Calculated properties

Q: What does r2SCAN meta-GGA give for Sr2PdAgIn4 (Amm2)?
A: The electric field gradient V<sub>zz</sub> at Pd is 5.40 ×10²¹ V/m², the quadrupole asymmetry parameter for palladium is 0.61, the Pd quadrupolar coupling constant C<sub>Q</sub> (absolute value) is 86.2 MHz, the highest nuclear quadrupole resonance frequency of palladium is 24.3 MHz, the electric field gradient V<sub>zz</sub> at Ag is 4.77 ×10²¹ V/m² and the quadrupole asymmetry parameter for silver is 0.46.

Q: What does r2SCAN meta-GGA give for Sc<sub>6</sub>Ge<sub>5</sub> (Ibam, No. 72)?
A: The calculated E<sub>gap</sub> is 0.00 eV.

Q: What does r2SCAN meta-GGA give for Th<sub>2</sub>Cd<sub>3</sub>Sn<sub>3</sub> (Pmmm, No. 47)?
A: The NN Cd–Cd separation is 3.20 Å, the nearest-neighbour bond length d(Th–Sn) is 3.23 Å and the nearest-neighbour bond length d(Cd–Sn) is 3.25 Å.

Task: estimate the r2SCAN+rVV10 result for Rb<sub>4</sub>Ce<sub>3</sub>S<sub>8</sub> (R-3m, No. 166).
Answer: effective hole mass parallel to the ab plane 1.6 m_e and c-axis hole mass m<sub>h</sub>,c 7.9 m_e

Q: What does r2SCAN meta-GGA give for Pd<sub>8</sub>Ga<sub>2</sub>S (C2/m, No. 12)?
A: The plasma frequency is 3.47 eV, the root mean square (RMS) electron velocity on the Fermi surface is 4.19 ×10⁵ m/s, the ρλ is 18.8 ×10⁻¹⁶ Ω m², the minimum plasma energy ħω_p is 2.61 eV, the ω<sub>p</sub>,max is 4.48 eV and the ρλ product along the best axis is 12.3 ×10⁻¹⁶ Ω m².

Task: estimate the HSE06 hybrid DFT result for CuInCrTe<sub>3</sub> (P2<sub>1</sub>/m, No. 11).
Answer: calculated E<sub>gap</sub> 0.00 eV

Q: What does r2SCAN+rVV10 give for Cu<sub>2</sub>MnTe<sub>3</sub> (P2<sub>1</sub>/m, No. 11)?
A: The NN Cu–Cu separation is 2.58 Å, the nearest-neighbour bond length d(Cu–Te) is 2.58 Å and the nearest-neighbour bond length d(Mn–Te) is 2.70 Å.

Task: estimate the r2SCAN meta-GGA result for Ti<sub>3</sub>Ru<sub>2</sub>Pd (P4/mmm, No. 123).
Answer: perceptual lightness L* 77, CIELAB red-green coordinate a* 0.00, CIE 1976 b* coordinate -1 and C*<sub>ab</sub> 1

Q: What does r2SCAN meta-GGA give for Au<sub>13</sub>Al<sub>2</sub> (P-1, No. 2)?
A: The electric field gradient V<sub>zz</sub> at Al is 0.70 ×10²¹ V/m², the quadrupole asymmetry parameter for aluminum is 0.14, the Al quadrupolar coupling constant C<sub>Q</sub> (absolute value) is 2.48 MHz and the highest nuclear quadrupole resonance frequency of aluminum is 0.741 MHz.

Q: What does r2SCAN+rVV10 give for TaNi<sub>2</sub>Te<sub>2</sub> (Pnma, No. 62)?
A: The DOS at the Fermi level is 0.46 per eV per atom.

Q: What does r2SCAN meta-GGA give for V<sub>6</sub>MnAl (Amm2, No. 38)?
A: The DOS at the Fermi level is 0.98 per eV per atom.

Q: What does r2SCAN meta-GGA give for KTh<sub>2</sub>(PO<sub>4</sub>)<sub>3</sub> (C2/c, No. 15)?
A: The electric field gradient V<sub>zz</sub> at K is 2.19 ×10²¹ V/m², the quadrupole asymmetry parameter for potassium is 0.51, the K quadrupolar coupling constant C<sub>Q</sub> (absolute value) is 3.19 MHz, the highest nuclear quadrupole resonance frequency of potassium is 1.66 MHz, the electric field gradient V<sub>zz</sub> at Th is -25.4 ×10²¹ V/m² and the quadrupole asymmetry parameter for thorium is 0.91.

Q: What does r2SCAN meta-GGA give for La<sub>2</sub>Zn<sub>4</sub>GaSi<sub>3</sub> (P-4m2, No. 115)?
A: The DOS at the Fermi level is 0.21 per eV per atom.

Q: What does r2SCAN meta-GGA give for alpha-quartz GeO<sub>2</sub>?
A: The VB1–VB2 splitting is 0.00 eV.

Task: estimate the r2SCAN meta-GGA result for Pt<sub>6</sub>AuZn<sub>5</sub> (Immm, No. 71).
Answer: Pt 5d orbital occupancy per atom 9.3, occupied Pt 5d band center relative to the Fermi level -3.15 eV, Au 5d orbital occupancy per atom 9.7, occupied Au 5d band center relative to the Fermi level -4.64 eV, Zn 3d orbital occupancy per atom 10 and occupied Zn 3d band center relative to the Fermi level -7.28 eV

Task: estimate the r2SCAN meta-GGA result for Nb<sub>5</sub>Pd<sub>4</sub>Si<sub>4</sub> (I4/m, No. 87).
Answer: optical dielectric constant (real part, 633 nm) 0.69 and imaginary part of the relative permittivity at 633 nm 21